Calculated properties

Compound; System; Functional; Result
one Au atom on free-standing monolayer 1H-MoS2 with one S vacancy in the top face, under 2% biaxial tensile strain; where the adatom comes to rest after approaching the upper face; r²SCAN+rVV10; "Bader partial charge of gold -0.24 e; Hirshfeld spin population of Au, N↑ − N↓ 0.10 μ_B; total magnetization 1 μ_B; d_min(Au–Mo) 2.70 Å"
single Au atom on free-standing monolayer 1H-MoSe2 with one Se of the top layer substituted by O; where the adatom comes to rest after approaching the upper face; r²SCAN+rVV10; "Bader partial charge of gold -0.04 e; Hirshfeld spin population of Au, N↑ − N↓ 0.54 μ_B; total magnetization 1 μ_B; d_min(Au–Se) 2.66 Å"